First-principles data

At the RPBE-D3(0) on r²SCAN+rVV10 geometries level, one H$_2$ molecule on free-standing pristine monolayer 1H-MoS$_2$ (remark: r2SCAN+rVV10 missed its lab check on the few such cases measured; one such state, which may not be the lowest) shows a relative energy of the dissociated chemisorbed state (free-gas reference) of 2.83 eV. According to RPBE-D3(0) on r²SCAN+rVV10 geometries, HCl (one molecule) on free-standing h-BN monolayer with a mono-H-terminated 13-atom pore (the three rings about one B, 9 rim atoms) (remark: r2SCAN+rVV10 missed its lab check on the few such cases measured; partly strain, at r2SCAN+rVV10's lattice constant; only a gas that has settled in a well meets a barrier) has a ΔE (free gas → permeation TS) of -0.24 eV. At the rev-vdW-DF2 on r²SCAN+rVV10 geometries level, one N2 molecule on free-standing pristine monolayer InSe (remark: r2SCAN+rVV10 missed its lab check on the few such cases measured; bonds of the sheet break open; partly strain, at r2SCAN+rVV10's lattice constant) shows a ΔE (free gas → permeation TS) of 3.24 eV, a diffusion barrier through the sheet, starting from the physisorption site of 3.32 eV and a barrier from the energy minimum inside the pore to the highest point along the translocation pathway of 0.99 eV. According to r²SCAN+rVV10, one He atom on free-standing monolayer 1H-WS2 with a vacancy of one W and three of its S neighbours (cut from the upper face) (remark: r2SCAN+rVV10 missed its lab check on the few such cases measured; the defect has reconstructed, with an atom moved to another site) has a ΔE (free gas → permeation TS) of 1.96 eV, a physisorption adsorption energy at the upper-surface minimum, negative if favorable of -0.013 eV, an adsorption energy (in its physisorption well on the way out below, negative if bound) of -0.022 eV and a barrier to pass through the sheet from the upper-side physisorption well of 1.97 eV. According to r²SCAN+rVV10, a single Ar atom on free-standing monolayer 1H-MoSe$_2$ with O substituting one Se in the top layer (remark: r2SCAN+rVV10 missed its lab check on the few such cases measured; bonds of the sheet break open; new bonds form within the sheet) has a ΔE (free gas → permeation TS) of 8.50 eV. At the rev-vdW-DF2 on r²SCAN+rVV10 geometries level, one H$_2$ molecule on free-standing 1L 1H-MoTe$_2$ with a monovacancy of Te in the top Te sublayer (remark: r2SCAN+rVV10 missed its lab check on the few such cases measured; one such state, which may not be the lowest) shows a relative energy of the dissociated chemisorbed state (free-gas reference) of -0.81 eV. At the RPBE-D3(0) on r²SCAN+rVV10 geometries level, one He atom on free-standing monolayer 1H-MoSe2 with one Se vacancy in the upper face (remark: r2SCAN+rVV10 missed its lab check on the few such cases measured; partly strain, at r2SCAN+rVV10's lattice constant) shows a ΔE (free gas → permeation TS) of 4.71 eV and a barrier to pass through the sheet from the upper-side physisorption well of 4.74 eV. According to rev-vdW-DF2 on r²SCAN+rVV10 geometries, one Ar atom on free-standing graphene with a trivacancy (remark: r2SCAN+rVV10 missed its lab check on the few such cases measured; partly strain, at r2SCAN+rVV10's lattice constant) has a ΔE (free gas → permeation TS) of 4.62 eV.